{"compound": "orthorhombic CaNi2O4", "space_group": "Cmcm", "method": "r2SCAN+U", "mean Bader charge (Ca) [e]": 1.57, "mean Bader charge (Ni) [e]": 1.43, "mean Bader charge (O) [e]": -1.11}
{"compound": "Sr3Cu9Ga2", "space_group": "Immm", "method": "r2SCAN", "volume [Å³ per atom]": 18.6}
{"compound": "hexagonal ordered Sr0.5Ca0.5GaSi", "space_group": "P6_3/mmc", "method": "r2SCAN", "volume [Å³ per atom]": 22.7}
{"compound": "orthorhombic La2OSe2", "space_group": "Cmc2_1", "method": "r2SCAN+rVV10 shifted to the HSE06 gap", "onset of direct absorption at 1 per μm [eV]": 3.01, "calculated onset above band gap [eV]": 0.24, "onset of direct absorption at 10 per μm [eV]": 3.40, "direct absorption at 589 nm [per μm]": 0.00, "efficiency of an ideal solar cell 0.5 μm thick by direct absorption [%]": 4.0}